At the r2SCAN level, a freestanding [100]-oriented nanowire, 0.95 nm in diameter, of PtAl (No. 198) (24-atom Al12Pt12 repeat unit, axial transport at 300 K, atomic-sphere projection) (remark: very sensitive to the Fermi level) shows a share of the ballistic conductance (on the undercoordinated atoms) of 79.0 %.

At the HSE06 at r²SCAN's lattice level, interstitial O in alpha-Al2O3 (R-3c) (charge 0, C2 symmetry, local vibrational mode: the only one, mainly a stretch of O-O) (remark: its lab check passed, but had no case like this) shows a harmonic wavenumber of 1101 cm-1.